Computed values

regular Si-Si bond + F near the SiO2/Si(001) interface (model 2), d_int = 1.9 Å (in Si, from interface #1)
functional: DFT-HSE06
remark: one site in one model; the passivant doesn't stay bonded at the defect; the defect moves or rebonds away from this site; its rebonding leaves an atom further out short of a bond
net spin moment (charge state -1): 0.00 μB
length of the F atom's shortest bond, to Si (charge state -1): 1.693 Å
intrinsic atomic orbital (IAO) charge of the F atom (charge state -1): -0.59 e

bare α-Al2O3(0001), reaction WCl5 → WCl4* + Cl* (dissociative adsorption), in-plane supercell area of 1.37 nm²
functional: RPBE//r2SCAN+rVV10
remark: not checked against measurements
reaction energy (from the separated reactants to the product): -1.36 eV
reaction energy (from the separated reactants to the product, at the best site found): -1.70 eV

amorphous Si3N4 surface with 4.3 F/nm² and 4.3 NH/nm², etch step (*N)SiF3 + H(g) → *N• + SiHF3(g) (H• breaking the last Si-N back bond, from the Si side; once the site has reacted with 2 HF), site Si initially bonded to F (1.57 Å), F (1.58 Å), F (1.58 Å) and N (1.67 Å), breaking the 1.67 Å bond, 1.16 nm² cell
functional: HSE06-D3(BJ)//r2SCAN+rVV10
remark: not checked against measurements; one patch of a glass that a learned potential made; one site of one small amorphous model; the surface is metastable, as it has a lower form
adsorption energy before reaction (negative if bound): -0.05 eV

oxidative attack of ClO⁻ on the Si–Si bond of the SiH(SiH3)F–SiH3 cluster model of Si in water, 1 M etchant, +3 explicit H2O, multi-step oxidation
functional: ωB97M-V/C-PCM//B3LYP-D4
remark: this method missed its lab check
Gibbs energy of the reactant complex relative to the separated reactants (25 °C): 20.0 kJ/mol
Gibbs energy of the intermediate relative to the separated reactants (adduct, 25 °C): -7.7 kJ/mol
Gibbs energy of the second transition state relative to the separated reactants (Si-O forms, Si-Si breaks and O-Cl breaks, 25 °C): 30.0 kJ/mol
Gibbs energy of the product complex relative to the separated reactants (25 °C): -500.9 kJ/mol

wurtzite GaN with Zn on 8.33% of the cation sites and Hf on 8.33% of the cation sites, (0001) film at -2% biaxial strain, one quasi-random Ga40Zn4Hf4N48 cell, lowest unconstrained path found for polarization reversal in 48 formula units
functional: r2SCAN+rVV10
volume per cation site (at the transition state): 23.26 Å³
c/a ratio (at the transition state): 1.710
calculated band gap (at the transition state): 2.03 eV

gaseous NiF(iPr-amd), name: (N,N'-diisopropylacetamidinato)fluoronickel
functional: B2GP-PLYP-D3(BJ)//ωB97X-D3(BJ)
remark: not checked against measurements
adiabatic electron affinity: 1.58 eV

Na+Y co-substituted rocksalt ZnO (cation-site fractions: 16.7% Na, 16.7% Y), 0 GPa, Zn32Na8Y8O48 quasirandom supercell, single configuration
functional: r2SCAN+rVV10
effective coordination number of O: 5.4
mean bond length of O: 2.172 Å

an O vacancy holding one H in amorphous In-Si oxide (In:Si = 14:1), mean over sites
functional: HSE06 (relaxed in HSE06)
remark: a learned potential made the glass; not checked against measurements; in r2SCAN it would probably ionise first at some sites
lowest single-hop barrier (charge +1, from H on metal to a hydroxyl): 1.07 eV
lowest single-hop barrier (charge +1, H moves among the metals): 1.48 eV

RuF5(ads) → RuF4(ads) + F(ads) on Ru(0001) at a C2H5 precoverage of 4.9 nm⁻², in-plane cell area 1.02 nm²
functional: harmonic transition-state theory on RPBE//rev-vdW-DF2
remark: the layer rearranges into a higher form than its reference, and a lower one may exist; the layer has a lower arrangement that the search missed; the search may have missed a lower arrangement of the layer; may be too fast, as any rise to the separated fragments isn't counted; further bonds break past the saddle
log10 of the forward rate constant in s⁻¹ (200 °C): 11.6
log10 of the forward rate constant in s⁻¹ (300 °C): 11.9
log10 of the forward rate constant in s⁻¹ (400 °C): 12.1

P21/c-phase ZrO2 with 6.25% of the cation sites taken by Y and 3.12% of the anion sites taken by H, 0 GPa, Zr30Y2O62H2 quasirandom supercell, single configuration
functional: r2SCAN+rVV10
remark: not checked against measurements
energy relative to the polar Pca21 phase: -27.3 meV per formula unit

bare Co(0001), C atom (in CH3; bonded to 3 H, and to 3 Co of the surface; one of 3 alike) of the adsorbed product of the step AlMe* → Al* + Me* (earlier: AlMe3 monomer dissociates at its bond to Me, then the fragment gives Me to the face), coverage 1.19 per nm²
functional: RPBE ΔSCF on r2SCAN+rVV10 geometries
remark: its lab check passed, but had no case like this; the product may have lower forms
core-level C 1s binding energy (from the Fermi level, calibrated to one measured line): 283.97 eV

the first intermediate in the aqueous cleavage of the Si-Si bond of Si(OH)3-SiH2PH2 (a cluster model of phosphorus-doped silicon) by water, 3 further explicit waters, in pure water, associative path; at this point: adduct
functional: B3LYP-D4/C-PCM
Si-Si distance (bond to the leaving group): 2.347 Å

a single Mg adatom at an A step (with a square microfacet) of Os(0001)
functional: transition-state theory on PBEsol with r2SCAN+rVV10's prefactor
remark: the same calculation in r2SCAN+rVV10 missed its lab check on barriers
rate per path of hopping along the step's foot (25 °C): 2e+06 s⁻¹
rate per path of hopping along the step's foot (100 °C): 3.9e+07 s⁻¹
rate per path of hopping along the step's foot (250 °C): 1.1e+09 s⁻¹
rate per path of hopping along the step's foot (400 °C): 7.4e+09 s⁻¹

pristine monoclinic HfO2(-111), C atom (bonded to 2 H and 2 C; one of 2 alike) of intact adsorbed BuSH, coverage = 0.76/nm2
functional: PBEsol ΔSCF on r2SCAN+rVV10 geometries
remark: not checked against measurements
core-level C 1s binding-energy shift (relative to C bonded to 2 H and 2 C in gaseous BuSH, the lower in binding energy of 2 such): -0.78 eV

rock-salt MgO with 2 Zr for Mg and 4 Li for Mg in 16 formula units, lowest arrangement found, stress-free, space group C2/m, pseudocubic axes a ≤ b ≤ c, single domain at 0 K and fixed strain
functional: r2SCAN+rVV10 with PBEsol's Born charges and ε∞
remark: this method missed its lab check; r2SCAN+rVV10 misses the rise in permittivity seen in real (Be,Mg)O films
mean static permittivity: 13.3
static permittivity along a: 13.4
static permittivity along b: 13.3
static permittivity along c: 13.3

amorphous gallium zinc oxide with an atomic Ga:Zn ratio of 2:1, Ga atom (bonded to 4 O; 3.22 Å from the defect) at interstitial H (charge -1; as H on metal; nearest metals Ga at 1.6 Å, Zn at 1.8 Å, Ga at 3.0 Å, Ga at 3.1 Å and Ga at 3.2 Å)
functional: DFT-r2SCAN
remark: such values missed their lab check; a learned potential made the glass; usually not the lowest form at this charge; includes a lasting rearrangement of the glass
quadrupole coupling C_Q of ⁷¹Ga: 15.7 MHz
field-gradient asymmetry η: 0.81

(111) surface of copper, initially bare, with 6.1 hydrogen atoms added per square nanometer, recoil ejection of Cu from the surface, kick along the outward normal to the Cu atom, which has 9 Cu-Cu and 2 Cu-H bonds to the surface and lies 0.94 Å below the highest atom, 0.66 nm² cell at 0 K, one trajectory after a recoil of 5.279 eV, the departing fragment being the kicked atoms with any ligands that hung on them, less any that have broken away
functional: r2SCAN molecular dynamics
magnetic moment within the departing fragment's atomic spheres (at 134.28 fs): 0.00 μB
magnetic moment within the departing fragment's atomic spheres (at 181.59 fs): 0.00 μB

reaction Mo(CH2CHCH2)Cp(CO)2* → Mo(cyclo[CCHCHCHCH])(CH2CHCH2)(CO)2* + H* on Mo(110) precovered with 11.4 O per nm², in-plane cell area 1.75 nm²
functional: RPBE//rev-vdW-DF2
remark: the layer rearranges into a higher form than its reference, and a lower one may exist; the layer has a lower arrangement that the search missed; the reactant is unbound in this method, so this means little
activation barrier from the adsorbed reactant: 1.82 eV

reaction Ni(dmap)2* → Ni(dmap)* + dmap* on Al/Ni-terminated NiAl(110) precovered with 1.2 dmap per nm², 1.64 nm² cell, dmap: 1-dimethylamino-2-propoxide
functional: rev-vdW-DF2
remark: the layer has a lower arrangement that the search missed; the search may have missed a lower arrangement of the layer; DFT didn't follow the whole path
Ni-O distance in the transition state (breaking bond): 2.06 Å
magnitude of the transition state's imaginary frequency (rigid slab): 16 cm-1
net Bader charge on the adsorbate in the transition state: -1.08 e
zero-point correction to the forward barrier: -0.05 eV

reaction Zr(N(CH3)2)3(Cp)* → Zr(N(CH3)2)3* + (Cp)* on Si-terminated ZrSi2(021) (axes c < a < b)
functional: optB88-vdW//rev-vdW-DF2
remark: this method puts whole depositions too far uphill
reaction energy (each species adsorbed separately): -0.48 eV

the gas-phase protolysis MoO(NH2)Cl3 + NH3 → MoO(NH2)2Cl2 + HCl
functional: collision-limit rate theory on CCSD(T)//ωB97X-D3(BJ)
remark: the same calculation in ωB97M-V missed its lab check on rates; no saddle was found, and the real rate may be far lower; a second search found a slower path, over a saddle
log10 of an upper bound on the rate constant in cm³ molecule⁻¹ s⁻¹ (100 °C, high-pressure limit): -12.2
log10 of an upper bound on the rate constant in cm³ molecule⁻¹ s⁻¹ (200 °C, high-pressure limit): -11.7
log10 of an upper bound on the rate constant in cm³ molecule⁻¹ s⁻¹ (300 °C, high-pressure limit): -11.4
log10 of an upper bound on the rate constant in cm³ molecule⁻¹ s⁻¹ (400 °C, high-pressure limit): -11.1

amorphous In-Ga-Zn oxide (In:Ga:Zn = 3:1:1), Zn atom (bonded to 4 O; to 5 O without the defect; 3.33 Å from the defect) at interstitial H (charge -1; as H on metal; nearest metals In at 1.8 Å, In at 2.0 Å, Ga at 3.2 Å, Zn at 3.3 Å and Ga at 3.5 Å)
functional: LAK on r2SCAN geometries
remark: such values missed their lab check; a learned potential made the glass; usually not the lowest form at this charge
quadrupole coupling C_Q of ⁶⁷Zn: -19.7 MHz

h-BN [P63/mmc], N on B's site, at the measured lattice, charge -1, spin 1/2, about Cs symmetry, nucleus: B with 3 N at 1.45 to 1.48 Å, 2.5 Å from the atom with the most spin, mean of 2 alike
functional: r2SCAN on HSE06 geometries
remark: a lower, rearranged state exists; in a test radical the isotropic part was over 25% off the all-electron value
isotropic ¹¹B hyperfine coupling a: 12.8 MHz
axial ¹¹B hyperfine coupling b (A∥ = a + 2b): 2.40 MHz

Si–O bond cleavage by aqueous H2F3⁻ at Si(OH)2-O in the Si(OH)2O(SiH2O)2 ring (a cluster model of strained SiO2), explicit solvation by 3 further H2O, 1 mol dm⁻³ etchant, by an associative mechanism
functional: r2SCAN-D4/SMD//B3LYP-D4
remark: this method missed its lab check
Gibbs energy barrier at 25 °C (largest rise from the reactants or any minimum reached first): 40.8 kJ/mol
log10 of the Eyring rate per bond in s⁻¹ (25 °C, 1 mol/L of etchant): 5.6